| Crystal | Space group | System | Theory | Remark | Equilibrium activation energy of diffusion by Hf vacancies, from its most stable site (Hf-rich) [eV] | Equilibrium activation energy of diffusion by Hf vacancies, from its most stable site (B-rich) [eV] |
|---|---|---|---|---|---|---|
| HfB$_{2}$ (hafnium diboride) | P6/mmm, No. 191 | Os in solid solution, chemical-potential range limited by precipitation of the pure elements or by vacancies forming spontaneously, without other compounds as competing phases | RPBE on r²SCAN geometries | the same calculation in r2SCAN missed its lab check; may not be converged with the cell's size; this route is in doubt | 8.87 | 5.94 |